First-principles data

DFT (PBEsol) gives Co2MnTa2V [C2/m] a lowest Γ-point phonon frequency excluding acoustic modes (imaginary reported as negative) of 116.6 cm^-1.

DFT (PBEsol) gives CTaZr [P31m] a lowest Γ-point phonon frequency excluding acoustic modes (imaginary reported as negative) of 96.03 cm^-1, a basal-plane ρe-ph at 300 K of 104.3 μΩ cm, a 300 K lattice-scattering resistivity along c of 93.12 μΩ cm, an electron-phonon mass enhancement parameter λ of 0.566 and an electron mean free path at 300 K of 2.398 nm.

HISS gives Br4Cs2I2Te [I4/mmm] a lowest Γ-point phonon frequency excluding acoustic modes (imaginary reported as negative) of 11.08 cm^-1.

hybrid DFT (HSE06) predicts that NbTiVW [F-43m] (at 3 GPa) has a lowest Γ-point phonon frequency excluding acoustic modes (imaginary reported as negative) of 150.7 cm^-1.

hybrid DFT (HSE06) predicts that rock-salt YN [Fm-3m] (+1% biaxial strain in the (001) plane) has a lowest Γ-point phonon frequency excluding acoustic modes (imaginary reported as negative) of 169.4 cm^-1.

DFT (r2SCAN) predicts that Cu2HgSSnTe3 [Cm] has a lowest Γ-point phonon frequency excluding acoustic modes (imaginary reported as negative) of 34.94 cm^-1.

DFT (r2SCAN) gives AsAuCsK [Ama2] a lowest Γ-point phonon frequency excluding acoustic modes (imaginary reported as negative) of 38.66 cm^-1.

DFT (r2SCAN) gives BiCaHMg [P4/nmm] a lowest Γ-point phonon frequency excluding acoustic modes (imaginary reported as negative) of 67.07 cm^-1.

DFT (PBEsol) predicts that BaPdTe [F-43m] has a lowest Γ-point phonon frequency excluding acoustic modes (imaginary reported as negative) of 55.08 cm^-1.

DFT (PBEsol) gives CoLi4 [I4/m] a lowest Γ-point phonon frequency excluding acoustic modes (imaginary reported as negative) of 163.2 cm^-1.

DFT (r2SCAN) gives Al4Co3Rh [P4/mmm] a lowest Γ-point phonon frequency excluding acoustic modes (imaginary reported as negative) of 120.7 cm^-1.

Stillinger-Weber (force field) predicts that CdSe [R3m] (-2% uniaxial strain along [1-100]) has a lowest Γ-point phonon frequency excluding acoustic modes (imaginary reported as negative) of 40.85 cm^-1.

hybrid DFT (HSE06) gives N2Ti3 [R-3m] (on the lattice of Hf3N2) a lowest Γ-point phonon frequency excluding acoustic modes (imaginary reported as negative) of 115.7 cm^-1.

DFT (PBEsol) gives AgCl6IrK2 [P-3m1] (+1% uniaxial strain along [1-100]) a lowest Γ-point phonon frequency excluding acoustic modes (imaginary reported as negative) of -30.43 cm^-1.

hybrid DFT (HSE06) predicts that As2B3InSb2 [Amm2] has a lowest Γ-point phonon frequency excluding acoustic modes (imaginary reported as negative) of -29.57 cm^-1.

DFT (r2SCAN) gives Cd2HgS2Te [Imm2] a lowest Γ-point phonon frequency excluding acoustic modes (imaginary reported as negative) of 27.48 cm^-1.